Calculated properties

* (100)-oriented V2MoO6 surface [No. 136], 4.7 Å thick film: HSE06 electron affinity 5.2 eV